Formula; Case; Functional; Remark; TS energy shift, covered minus clean surface, gas-referenced [eV]
WF6(ads) → WF5(ads) + F(ads) on tetragonal WSi2(112) (Si termination, Si precoverage 14.5 nm⁻²); 1.24 nm² cell; optB88-vdW//rev-vdW-DF2; "the same calculation in rev-vdW-DF2 missed its lab check on clean surfaces' barriers; the search may have missed a lower arrangement of the layer; the saddle is mainly another motion than the bond's breaking; it binds differently on the clean surface; the clean surface's value is doubtful"; 0.53
reaction Co(iPr-amd)2* → Co(CH3CH(CH3)NC(CH3)NC(CH3)CH3)(iPr-amd)* + H* on Co/Si-terminated CoSi(100) precovered with 3.8 I per nm²; 1.56 nm² cell, iPr-amd: N,N'-diisopropylacetamidinate; r2SCAN+rVV10//rev-vdW-DF2; "the same calculation in rev-vdW-DF2 missed its lab check on clean surfaces' barriers; the energy of spin polarization is rev-vdW-DF2's; the program warned about an electronic state; the search may have missed a lower arrangement of the layer; the slab's lower magnetic state isn't used; may be off by tenths of an eV, from the treatment of spin; may be bound too weakly, as this method favours another spin; it binds differently on the clean surface"; 2.25
cleavage of CH3OH* into CH2OH* and H* on the (0001) face of ruthenium predosed with 1.9 chd per square nanometre; 1.59 nm² cell, chd: 1,3-cyclohexadiene; RPBE//rev-vdW-DF2; the clean surface's cell may differ in width; 0.36
reaction Ti(CH3)Cl3* + H* → Ti(CH3)Cl2* + HCl* on Si-terminated C54-TiSi2(111) precovered with 17.6 H per nm²; 1.36 nm² cell; RPBE//rev-vdW-DF2; "the layer has a lower arrangement that the search missed; the barrier may be far too high, as the path may not begin at the reactant's lowest pose; the surface itself rearranges; the layer rearranges into a higher form than its reference, and a lower one may exist; the search may have missed a lower arrangement of the layer; may include a further rebuilding of the surface"; 2.45
CH3CH2I* decomposition to CH3CHI* and H* on the (110) face of molybdenum carrying 2.3 acetylacetonate groups per square nanometer; 1.75 nm² cell, acac: acetylacetonate; r2SCAN+rVV10//rev-vdW-DF2; "the same calculation in rev-vdW-DF2 missed its lab check on clean surfaces' barriers; the layer has a lower arrangement that the search missed; the clean surface's value is doubtful; the clean surface's cell may differ in width"; 1.13
dissociation of adsorbed CH3OH into CH2OH* and H* on Rh(111) bearing 1.3 hexafluoroacetylacetonate per nm²; 1.57 nm² cell, hfac: hexafluoroacetylacetonate; r2SCAN+rVV10//rev-vdW-DF2; "the same calculation in rev-vdW-DF2 missed its lab check on clean surfaces' barriers; the slab's lower magnetic state isn't used; the clean surface's cell may differ in width"; -0.40
the reaction MoBr4* → MoBr3* + Br* on Si-terminated tetragonal MoSi2(112) precovered with 16.9 Si per nm²; 1.24 nm² cell; optB88-vdW//rev-vdW-DF2; "the same calculation in rev-vdW-DF2 missed its lab check on clean surfaces' barriers; the layer has a lower arrangement that the search missed; the saddle has no imaginary mode on a rigid slab; the surface itself rearranges; counts from the reactant's rearranged layer; the clean surface's value is doubtful"; -0.03
reaction Al(CH3)2Cl* → Al(CH3)2* + Cl* on Al-terminated θ-CuAl2(001) precovered with 1.1 iPr-amd per nm²; 1.83 nm² cell, iPr-amd: N,N'-diisopropylacetamidinate; optB88-vdW//rev-vdW-DF2; "the same calculation in rev-vdW-DF2 missed its lab check on clean surfaces' barriers; the clean surface's cell may differ in width"; -0.30